| Formula | Symmetry | Case | Theory | Remark | Result |
|---|---|---|---|---|---|
| NaCdSb | Pnma | electrons | r²SCAN + spin-orbit coupling | The undoped crystal's own electrons and holes change the coefficient by 10 μV/K or more up to 10¹⁹ per cm³ at 600 K and up to 10¹⁹ at 900 K, and the second set's often at heavier doping and lower temperature too. Those values hang on the gap, and on giving electrons and holes the same relaxation time. r2SCAN usually makes a gap too narrow. HSE06 gives these bands a gap of 0.43 eV | S at carrier concentration 1e+18 cm⁻³ and T = 600 K -231 uV/K; S at carrier concentration 1e+19 cm⁻³ and T = 600 K -250 uV/K; S at carrier concentration 1e+20 cm⁻³ and T = 600 K -112 uV/K; S at carrier concentration 1e+21 cm⁻³ and T = 600 K -60 uV/K |
| BiAgO2 | P2_1/m, No. 11 | n-type carriers | r²SCAN + spin-orbit coupling | - | S at carrier concentration 1e+18 cm⁻³ and T = 600 K -497 uV/K; S at carrier concentration 1e+19 cm⁻³ and T = 600 K -301 uV/K; S at carrier concentration 1e+20 cm⁻³ and T = 600 K -128 uV/K |
| Al2GaScO6 | C2/c, No. 15 | positive charge carriers (holes) | r²SCAN + spin-orbit coupling | - | S at carrier concentration 1e+18 cm⁻³ and T = 600 K 767 uV/K; S at carrier concentration 1e+19 cm⁻³ and T = 600 K 568 uV/K; S at carrier concentration 1e+20 cm⁻³ and T = 600 K 371 uV/K; S at carrier concentration 1e+21 cm⁻³ and T = 600 K 180 uV/K |
| Cr2MoSi6 | C222, No. 21 | positive charge carriers (holes) | HSE06 + spin-orbit coupling | - | S at carrier concentration 1e+18 cm⁻³ and T = 600 K 644 uV/K; S at carrier concentration 1e+19 cm⁻³ and T = 600 K 446 uV/K; S at carrier concentration 1e+20 cm⁻³ and T = 600 K 256 uV/K; S at carrier concentration 1e+21 cm⁻³ and T = 600 K 116 uV/K |
| Sr5SeS4 | C2/m, No. 12 | n-type carriers | r²SCAN + spin-orbit coupling | - | S at carrier concentration 1e+18 cm⁻³ and T = 600 K -586 uV/K; S at carrier concentration 1e+19 cm⁻³ and T = 600 K -389 uV/K; S at carrier concentration 1e+20 cm⁻³ and T = 600 K -200 uV/K; S at carrier concentration 1e+21 cm⁻³ and T = 600 K -59 uV/K |
| NbCuK2Se4 | Fddd, No. 70 | n-type carriers | r²SCAN + spin-orbit coupling | - | S at carrier concentration 1e+18 cm⁻³ and T = 600 K -688 uV/K; S at carrier concentration 1e+19 cm⁻³ and T = 600 K -490 uV/K; S at carrier concentration 1e+20 cm⁻³ and T = 600 K -293 uV/K; S at carrier concentration 1e+21 cm⁻³ and T = 600 K -108 uV/K |
| Ca3SnTe4 | P4/mmm | holes | r²SCAN + spin-orbit coupling | The undoped crystal's own electrons and holes change the coefficient by 10 μV/K or more up to 10¹⁸ per cm³ at 900 K, and the second set's often at heavier doping and lower temperature too. Those values hang on the gap, and on giving electrons and holes the same relaxation time. r2SCAN usually makes a gap too narrow. HSE06 gives these bands a gap of 0.86 eV | S at carrier concentration 1e+18 cm⁻³ and T = 600 K 446 uV/K; S at carrier concentration 1e+19 cm⁻³ and T = 600 K 251 uV/K; S at carrier concentration 1e+20 cm⁻³ and T = 600 K 78 uV/K |
| InMgHo | P-62m, No. 189 | positive charge carriers (holes) | r²SCAN + spin-orbit coupling | The undoped crystal's own electrons and holes change the coefficient by 10 μV/K or more up to 10²⁰ per cm³ at 300 K, up to 10²¹ at 600 K and up to 10²¹ at 900 K, and the second set's often at heavier doping and lower temperature too. Those values, of which some even have their sign reversed, hang on the overlap, and on giving electrons and holes the same relaxation time. r2SCAN can close a real gap. In the DFT code and without spin-orbit coupling, HSE06 gives these bands no gap | S at carrier concentration 1e+18 cm⁻³ and T = 600 K -26 uV/K; S at carrier concentration 1e+19 cm⁻³ and T = 600 K -26 uV/K; S at carrier concentration 1e+20 cm⁻³ and T = 600 K -25 uV/K; S at carrier concentration 1e+21 cm⁻³ and T = 600 K 28 uV/K |
| KLaSiC4N8 | P2_12_12, No. 18 | positive charge carriers (holes) | HSE06 + spin-orbit coupling | - | S at carrier concentration 1e+18 cm⁻³ and T = 600 K 742 uV/K; S at carrier concentration 1e+19 cm⁻³ and T = 600 K 544 uV/K; S at carrier concentration 1e+20 cm⁻³ and T = 600 K 346 uV/K; S at carrier concentration 1e+21 cm⁻³ and T = 600 K 149 uV/K |
| δ-GeS2 | I4_1/acd, No. 142 | n-type carriers | r²SCAN + spin-orbit coupling | - | S at carrier concentration 1e+18 cm⁻³ and T = 600 K -602 uV/K; S at carrier concentration 1e+19 cm⁻³ and T = 600 K -405 uV/K; S at carrier concentration 1e+20 cm⁻³ and T = 600 K -222 uV/K; S at carrier concentration 1e+21 cm⁻³ and T = 600 K -91 uV/K |
| BaSr(SeO4)2 | R-3 | holes | r²SCAN + spin-orbit coupling | The holes are so heavy that they may hop rather than move in bands, which the calculation assumes | S at carrier concentration 1e+18 cm⁻³ and T = 600 K 842 uV/K; S at carrier concentration 1e+19 cm⁻³ and T = 600 K 643 uV/K; S at carrier concentration 1e+20 cm⁻³ and T = 600 K 445 uV/K; S at carrier concentration 1e+21 cm⁻³ and T = 600 K 251 uV/K |
| ZrSi2O6 | C2/c, No. 15 | n-type carriers | HSE06 + spin-orbit coupling | The electrons are so heavy that they may hop rather than move in bands, which the calculation assumes | S at carrier concentration 1e+18 cm⁻³ and T = 600 K -816 uV/K; S at carrier concentration 1e+19 cm⁻³ and T = 600 K -618 uV/K; S at carrier concentration 1e+20 cm⁻³ and T = 600 K -420 uV/K; S at carrier concentration 1e+21 cm⁻³ and T = 600 K -219 uV/K |
| HoP | Fm-3m, No. 225 | n-type carriers | HSE06 | - | S at carrier concentration 1e+18 cm⁻³ and T = 600 K -10 uV/K; S at carrier concentration 1e+19 cm⁻³ and T = 600 K -10 uV/K; S at carrier concentration 1e+20 cm⁻³ and T = 600 K -13 uV/K; S at carrier concentration 1e+21 cm⁻³ and T = 600 K -30 uV/K |
| InLaTeO6 | P312, No. 149 | positive charge carriers (holes) | r²SCAN + spin-orbit coupling | - | S at carrier concentration 1e+18 cm⁻³ and T = 600 K 843 uV/K; S at carrier concentration 1e+19 cm⁻³ and T = 600 K 644 uV/K; S at carrier concentration 1e+20 cm⁻³ and T = 600 K 446 uV/K; S at carrier concentration 1e+21 cm⁻³ and T = 600 K 249 uV/K |
| Ca2GeS4 | Pnma | electrons | r²SCAN + spin-orbit coupling | - | S at carrier concentration 1e+18 cm⁻³ and T = 600 K -663 uV/K; S at carrier concentration 1e+19 cm⁻³ and T = 600 K -465 uV/K; S at carrier concentration 1e+20 cm⁻³ and T = 600 K -269 uV/K; S at carrier concentration 1e+21 cm⁻³ and T = 600 K -88 uV/K |
| VGa3O7 | R3m, No. 160 | n-type carriers | HSE06 + spin-orbit coupling | The electrons are so heavy that they may hop rather than move in bands, which the calculation assumes | S at carrier concentration 1e+18 cm⁻³ and T = 600 K -874 uV/K; S at carrier concentration 1e+19 cm⁻³ and T = 600 K -675 uV/K; S at carrier concentration 1e+20 cm⁻³ and T = 600 K -477 uV/K; S at carrier concentration 1e+21 cm⁻³ and T = 600 K -277 uV/K |